DFT results

The (100) surface of CaPdAgSi2 [I-4m2] (6.3 Å film) was studied in HSEsol (remark: doubtful: it includes the strain energy of another functional's geometry), where its γ_surf equals 1.26 J/m².

Within DFT-HSE06, Cu3In [P63/mmc] is found to have a calculated VBM–CBM gap of 0.00 eV.

FrRbK2Cl4 [P2/m] was studied in PET-MAD-S 1.6 (machine-learned potential), where its isotropic shear modulus μ (Hill approximation) equals 9.38 GPa, its Young's modulus (Voigt–Reuss–Hill average) equals 23.65 GPa, its isotropic Poisson ratio (VRH) equals 0.261, its v_L (polycrystal) equals 3.091 km s⁻¹, its aggregate shear-wave velocity V_S equals 1.759 km s⁻¹ and its elastic-constant Debye temperature T_D equals 176.0 K.

a Pt3Cu(110) slab [P4/mmm] (7.7 Å film) was studied in r²SCAN+SOC (remark: doubtful: it includes the strain energy of another functional's geometry), where its γ_surf equals 2.05 J/m².

Within DFT-r2SCAN, the neutral point defect Sn_i in TiTaSn4 [I4/mcm] (24-atom cell) is found to have a DOS near E_F (about ±0.4 eV) of 0.483 states/eV per atom.

The point defect P_O (4-fold site) in perovskite LaTiO3 [Pnma] (1 in 24) was studied in DFT-HSE06 (remark: doubtful: it includes the strain energy of another functional's geometry), where its ΔE_sub equals 4.78 eV.

The neutral point defect V_Cu in Y2ScNiCu2Al3 [Amm2] (36-atom cell, from the pure elements) was studied in SevenNet-0 (machine-learned potential), where its defect formation energy equals 0.85 eV.

Within DFT-PBEsol, a ZrTi4Ir(010) slab [C2/m] (9.0 Å film) is found to have a DOS near E_F (about ±0.2 eV) of 1.401 states/eV per atom.

Within DFT-r2SCAN, Cu6InSn [P-6m2] is found to have a cell volume per atom of 14.0 A^3/atom.

Within DFT-PBEsol, CaHfV2O8 [I-4m2] (remark: without LO-TO splitting) is found to have a maximum zone-center phonon frequency (no LO-TO splitting) of 909 cm⁻¹.

Zr3AlO [Cmcm] was studied in DFT-r2SCAN, where its DOS near E_F (about ±0.4 eV) equals 0.547 states/eV per atom.

The point defect Ge_Sb in Sn2Sb2Te5 [P-3m1] (1 in 8) was studied in SCAN, where its calculated widest band gap in the vicinity of the Fermi level equals 0.239 eV and its calculated gap between the highest occupied and lowest unoccupied levels equals 0.000 eV.

Within rSCAN, the neutral point defect V_Si (next to 2 Mo, 6 Si, 2 Ta and 2 Ti) in TiMo2TaSi4 [Pmm2] (32-atom cell, from the pure elements) (remark: doubtful: it includes the strain energy of another functional's geometry) is found to have a defect formation energy of 1.76 eV.

Within DFT-r2SCAN, the point defect Ge_As (site 2 of 2) in Be2Si2PAs3 [C2] (1 in 24) is found to have a lattice parameter a of 11.77 angstrom, a length of lattice vector b of 5.280 angstrom, a lattice parameter c of 5.279 angstrom and an atomic volume change ΔΩ/Ω_0 of 0.049 %.

Within DFT-PBEsol, a Ga3NAsSb(010) slab [Cm] (3.8 Å film) is found to have an E_vac − E_CBM of 3.71 eV.

A sheet of Ca2PbBr6 [C2/m] (2 layers) was studied in rVV10, where its E_vac − E_CBM equals 3.69 eV.

Within TM, the neutral point defect V_Pt in BaPtTe [P63/mmc] (24-atom cell) is found to have a calculated gap between the highest occupied and lowest unoccupied levels of 0.000 eV.

Li substituting for Sn (next to 6 Te) in Sn6SSeTe4 [P-3m1] (1 in 18) was studied in DFT-PBEsol, where its calculated gap between the highest occupied and lowest unoccupied levels equals 0.000 eV.

Within PBEsol+DMFT, the point defect Hf_Ga in full-Heusler FeCo2Ga (12.5% Hf) is found to have a long-time d-shell moment in the paramagnet (maximum over sites) of 2.621 μ_B and a largest instantaneous d-electron local moment of 2.811 μ_B.

ThNp3O4Se4 [I4mm] was studied in MACE-MPA-0 (machine-learned potential), where its ΔE_f equals -2.42 eV atom⁻¹.

The point defect Te_I in CaI2 [R-3m] (1 in 24) was studied in HSE06+D3, where its calculated widest band gap in the vicinity of the Fermi level equals 2.744 eV, its calculated gap between the highest occupied and lowest unoccupied levels equals 1.484 eV and its total spin moment m_s of the cell equals 1 μ_B. As measured, undoped CaI2 (P-3m1) has a band gap of 6.0 eV.

BaSr8Ca4 [I4/m] was studied in DFT-HSE06 (remark: doubtful: it includes the strain energy of another functional's geometry), where its ΔE_f equals 0.02 eV atom⁻¹.

Zr2V3Ir [R-3m] was studied in PET-MAD-S 1.6 (machine-learned potential), where its ΔE_f equals -0.41 eV atom⁻¹.

The neutral point defect V_Ba in BaNi2Ga2 [Cmcm] (30-atom cell) was studied in r²SCAN+SOC, where its DOS near E_F (about ±0.4 eV) equals 0.594 states/eV per atom.

Within DFT-PBEsol, the point defect Sr_Ba (6-fold site) in Ba8AuN2 [C2/m] (4.17% Sr) is found to have a DOS near E_F (about ±0.4 eV) of 0.914 states/eV per atom.

Within PET-MAD-S 1.6 (machine-learned potential), the (001) surface of K2CdGeSe4 [I-42m] (6.8 Å film) is found to have a γ_surf of 0.68 J/m².

Within DFT-PBEsol, ordered In0.75Ga0.25As [Amm2] is found to have a ΔE_f of -0.14 eV atom⁻¹.

Within r²SCAN+rVV10, hexagonal ZnIn2S4 [P-3m1] is found to have a calculated widest band gap in the vicinity of the Fermi level of 0.514 eV and a calculated gap between the highest occupied and lowest unoccupied levels of 0.514 eV. When ZnIn2S4 (phase not stated) is measured, the band gap is 2.2 eV.

VSnSe4 [P-1] was studied in r²SCAN+rVV10, where its cell volume per atom equals 23.4 A^3/atom.

a CsF2(001) slab [I4/mmm] (17.8 Å film) was studied in DFT-HSE06 (remark: doubtful: it includes the strain energy of another functional's geometry), where its γ_surf equals 0.04 J/m².

Within DFT-PBEsol, a Fe2PtPd(110) slab [P4/mmm] (3.8 Å film) is found to have a work function Φ of 4.95 eV.

Within DFT-r2SCAN, WCo4Rh4 [Cm] is found to have a calculated VBM–CBM gap of 0.00 eV.